{"formula": "Sc3Pd2In4", "sg": "P-6", "xc": "PET-OMAD-S (machine-learned potential)", "G_VRH [GPa]": 40.64, "polycrystalline Young's modulus (Hill) [GPa]": 105.3, "C11 [GPa]": 148.1, "C12 [GPa]": 59.36, "C13 [GPa]": 71.13, "C33 [GPa]": 91.24}
{"formula": "GaNi₈Gd₂Ge", "sg": "Immm", "xc": "PET-OMat-S (machine-learned potential)", "volume per atom [Å³ per atom]": 14.2}
{"formula": "Au₃PdNaC₆N₆", "sg": "P312", "case": "at 12 GPa", "xc": "OFR2", "remark": "doubtful: the average over energy may be far from the value at the Fermi level itself, and can even change the other way", "D(E) averaged from about 0.4 eV below to about 0.4 eV above EF [states/eV per atom]": 0.337}
{"formula": "PdCo₄", "sg": "R-3m", "case": "no spin", "xc": "optB88-vdW", "D(E) averaged from about 0.2 eV below to about 0.2 eV above EF [states/eV per atom]": 2.539, "relative energy (reference: run with ferromagnetic initial moments) [meV per Co atom]": 228.7}